- Zr<sub>2</sub>WMo<sub>3</sub>N<sub>6</sub> in P3m1, #156, -2% biaxial strain in the (11-20) plane: r2SCAN meta-GGA density of electronic states g(E) within roughly 0.4 eV on either side of the Fermi level 0.368 states/eV per atom, strain energy 18.77 meV/atom, avg. in-plane stress (+ = tension) -14.01 GPa
- CsMnAs<sub>2</sub>Te<sub>7</sub> in C2, #5: DFT (PBE) density of electronic states g(E) within roughly 0.4 eV on either side of the Fermi level 0.427 states/eV per atom, spin polarization near the Fermi level -5.19 %, maximum local spin moment 2.872 μB
- Ti<sub>4</sub>GeSi<sub>7</sub> in C2, #5, +2.4% shear strain between [001] and [010]: DFT (PBEsol) density of electronic states g(E) within roughly 0.4 eV on either side of the Fermi level 0.365 states/eV per atom
- RuMn<sub>3</sub>O<sub>8</sub> in Pm, #6, +1.6% uniaxial strain along [100], other dimensions held: MS2 (remark: not the ground state) density of electronic states g(E) within roughly 0.4 eV on either side of the Fermi level 0.170 states/eV per atom, spin polarization near the Fermi level -0.93 %, maximum local spin moment 2.713 μB